At the r2SCAN+rVV10 level, a vacuum-separated Hf0.5Zr0.5O2 (112) slab containing 12 cation planes and constructed from the tetragonal structure (space group P42/nmc) (indexed with a = 3.6 Å, b = 3.6 Å, c = 5.2 Å, alternating Hf/Zr layers, no adsorbates) (remark: the same calculation in HSE06 missed its lab check; it may have no barrier to the lower form; only metastable; the k-mesh can miss a band edge) shows an ionisation energy (from the bulk band edge, mean of both faces) of 7.26 eV.
According to one-shot HSE06 on r2SCAN+rVV10 orbitals and geometries, an unsupported (010) nanosheet comprising 6 cationic layers of m-HfO2 (P21/c) (NH3 uptake: 2 per 26 Å² per face) (remark: this method missed its lab check; sensitive to the arrangement of H; the k-mesh can miss a band edge) has an ionisation energy (from the bulk band edge, mean of both faces) of 5.46 eV.